Calculated properties

TaW3Se8 (space group Pmm2), neutral Se vacancy (site 4 of 4), 24-atom cell
functional: GFN1-xTB (tight binding)
N(E) within ~0.4 eV of E$_{F}$: 0.326 states/eV per atom